Compound; Symmetry; System; Method; Remark; Result
carbon; Fd-3m, No. 227; defect pair of the C self-interstitial and S on a lattice site, charge +1, spin 1/2, about C1 symmetry, nucleus: C with 4 C at 1.47 to 1.60 Å, 2.16 Å from the atom with the most spin; r2SCAN on HSE06 geometries; -; net spin on the atom (in its Voronoi cell) 0.044 electrons
anatase titanium dioxide; I4_1/amd, No. 141; substitutional Ni on the Ti site, charge -2, spin 1, about D2d symmetry, nucleus: Ni with 6 O at 2.01 to 2.09 Å, part of the defect and with the most spin; HSE06 hybrid DFT; -; "net spin on the atom (in its Voronoi cell) 1.739 electrons; net s spin on the atom (in its PAW sphere) 0.003 electrons; net p spin on the atom (in its PAW sphere) 0.001 electrons; net d spin on the atom (in its PAW sphere) 1.721 electrons"
cubic indium oxide; -; defect pair of substitutional Zn on the In site and substitutional N on the O site, charge -1, spin 1/2, on the In site with 6 O at a mean 2.19 Å, about C1 symmetry, nucleus: Zn with 5 O at 2.01 to 2.22 Å, part of the defect, 2.63 Å from the atom with the most spin; DD-PBE0 on HSE06 geometries; -; net spin on the atom (in its Voronoi cell) 0.016 electrons
baddeleyite-type hafnium oxide; -; defect pair of an interstitial Cu atom and substitutional N on the O site, charge +1, spin 1/2, on the O site with 3 Hf at a mean 2.08 Å, about C1 symmetry, nucleus: Hf with 7 O at 2.04 to 2.23 Å and 1 Cu at 2.54 Å, 2.54 Å from the atom with the most spin; HSE06 hybrid DFT; -; "net spin on the atom (in its Voronoi cell) -0.005 electrons; net d spin on the atom (in its PAW sphere) -0.004 electrons"
alpha-Al2O3; R-3c; Hf on Al's site next to a vacancy of Al, charge -3, spin 1/2, about C1 symmetry, nucleus: Al with 6 O at 1.81 to 2.00 Å, 3.42 Å from the atom with the most spin; DD-PBE0 on HSE06 geometries; -; net spin on the atom (in its Voronoi cell) 0.004 electrons
aluminum nitride; -; substitutional Se on the N site, charge 0, spin 1/2, about Cs symmetry, nucleus: Se with 4 Al at 2.28 to 2.36 Å, part of the defect, 2.36 Å from the atom with the most spin; PBEsol on HSE06 geometries; -; net spin on the atom (in its Voronoi cell) 0.001 electrons
gallium arsenide; -; defect pair of a Ga-on-As antisite defect and an As-on-Ga antisite defect, charge +1, spin 1/2, about Cs symmetry, nucleus: Ga with 3 Ga at 2.39 to 2.49 Å and 1 As at 2.52 Å, part of the defect and with the most spin; r2SCAN on HSE06 geometries; "probably depends on the cell's size; sensitive to the k-mesh"; net spin on the atom (in its Voronoi cell) 0.207 electrons
gallium phosphide; -; substitutional Hf on the Ga site, charge -1, spin 1, about C3v symmetry, nucleus: Ga with 4 P at 2.34 to 2.37 Å, 3.91 Å from the atom with the most spin, mean of 3 alike; PBEsol on HSE06 geometries; -; net spin on the atom (in its Voronoi cell) 0.022 electrons
cubic yttrium oxide; -; defect pair of substitutional Si on the Y site and substitutional N on the O site, charge +3, spin 1/2, on the Y site with 6 O at a mean 2.28 Å, about C1 symmetry, nucleus: Si with 3 O at 1.64 to 1.66 Å and 1 N at 1.81 Å, part of the defect, 1.81 Å from the atom with the most spin; HSE06 hybrid DFT; -; "net spin on the atom (in its Voronoi cell) 0.002 electrons; net s spin on the atom (in its PAW sphere) -0.003 electrons; net p spin on the atom (in its PAW sphere) -0.006 electrons; net d spin on the atom (in its PAW sphere) 0.003 electrons"
zinc-blende Si0.5Ge0.5; F-43m, No. 216; substitutional Zn on the Si site, an ordered alloy, charge -1, spin 1/2, about Cs symmetry, nucleus: Ge with 4 Si at 2.40 to 2.41 Å, 3.89 Å from the atom with the most spin; r2SCAN on HSE06 geometries; probably depends on the cell's size; net spin on the atom (in its Voronoi cell) 0.026 electrons
4H-SiC; P63mc; Sc on Si's site next to vanadium (V, which isn't a vacancy) on Si's site, 4H polytype, charge +1, spin 1/2, on the quasi-cubic site of Si and the quasi-cubic site of Si, about C1 symmetry, nucleus: Si with 4 C at 1.86 to 1.88 Å, 1.86 Å from the atom with the most spin; r2SCAN on HSE06 geometries; -; net spin on the atom (in its Voronoi cell) -0.001 electrons
hexagonal La2O3; P-3m1; Al on La's site next to a vacancy of O, charge -1, spin 1/2, on the O site with 4 La at a mean 2.39 Å, about Cs symmetry, nucleus: La with 7 O at 2.36 to 2.83 Å, 3.79 Å from the atom with the most spin, mean of 2 alike; r2SCAN on HSE06 geometries; -; net spin on the atom (in its Voronoi cell) 0.028 electrons